Computed values

crystal	symmetry	case	observed	functional	remark	result
Rh₃Te₈ (101̄1)	R3̄	-	-	RPBE	-	OH adsorption energy using the revised PBE functional of Hammer, Hansen and Nørskov 0.66 eV; OOH adsorption energy using the revised PBE functional of Hammer, Hansen and Nørskov 3.91 eV; difference in adsorption energies ΔΔE_ads(OH − OOH) at the RPBE level -3.25 eV
In4Sb3P	Pmm2	-	-	r2SCAN+rVV10	-	formation enthalpy -0.21 eV atom⁻¹
Dy₃AsSe₂	Immm	-	-	r2SCAN+rVV10	4f moments left out	net magnetic moment μ 0.00 μB per atom
RbScCl3	P63/mmc	-	-	r2SCAN+rVV10	-	compression modulus 24 GPa
La₃BiS₆	P2₁/m	-	-	r2SCAN for the defects, against the other code's G0W0 band edges	-	Fermi-level limit for hole doping measured upward from the one-shot GW valence band top 0.97 eV; n-type pinning energy below the G0W0 conduction band minimum 0.10 eV
SbSe₂	C2/m	-	-	DD-RSH-CAM with spin-orbit coupling	-	computed lowest direct band-to-band transition energy minus band gap in DD-RSH-CAM 0.11 eV
Bi₂Ge₂O₇	C2/m	-	-	DFT-r2SCAN	-	r2SCAN electronic dielectric constant 4.36
Cs₁₂PdIr₃F₂₈ (332)	Immm	-	-	DFT-r2SCAN	may be polar	surface energy 0.23 J/m^2
dinickel boride	I4/mcm	-	formation enthalpy -63.8 kJ/mol (tetragonal, 298 K)	the RPA on formation and cohesion (on r2SCAN's orbitals)	-	ACFDT-RPA formation energy -0.22 eV atom⁻¹; RPA cohesive energy 4.92 eV atom⁻¹
TlTaBr₃Cl₃ (112̄0)	R3m	-	-	the study of adsorption in HSE06+D4 (starting from r2SCAN+rVV10's structures)	-	CO adsorption energy (HSE06+D4) -0.18 eV
Zr₅Te₈ (0001)	R3̄m	-	-	r2SCAN+rVV10	-	work function φ 3.85 eV
KAu2Cd3	C2/m	-	-	DFT-r2SCAN	-	mean atomic volume 26.2 Å3/atom
MnIr4	I4/m	(101) surface	-	DFT-r2SCAN	-	surface energy 2.80 J/m^2
CaNb₄O₈	Cm	-	-	DFT-r2SCAN	-	ρ 5.60 g cm⁻³; energy above the lowest-energy combination of other phases -8 meV/atom; cohesive energy (E_coh) 6.76 eV atom⁻¹; DOS at the Fermi level 0.23 per eV per atom
GaAlN2	Pna21	(120) surface	-	r2SCAN+rVV10	-	ionization potential 5.87 eV
Nb5S8	C2/m	-	-	r2SCAN+rVV10	-	formation enthalpy -1.30 eV atom⁻¹